## tetragonal Co<sub>7</sub>Mn [#123], (001) plane strained biaxially by +1.2%
DFT-PBE results
density of states within about 0.2 eV of the Fermi level: 1.440 states/eV per atom
spin polarisation near the Fermi level: -24.72 %
largest spin moment on one atom: 1.743 μB

## tetragonal In<sub>4</sub>NP<sub>2</sub>Sb [#115]
PET-OMat-S (machine-learned potential) results
shear modulus (Hill average): 24.45 GPa
Young's modulus (Hill average): 64.48 GPa
elastic constant C11: 93.27 GPa
elastic constant C12: 38.74 GPa
elastic constant C13: 48.25 GPa
elastic constant C33: 77.57 GPa